Computed values

* Cd3 Pd6 Pt2 Zn1 (I4mm): PET-OMat-S (machine-learned potential) energy of formation -0.29 eV per atom
* Co6 Ir1 Ni2 Pt1 (Pm): DFT-r2SCAN volume 11.8 Å³ per atom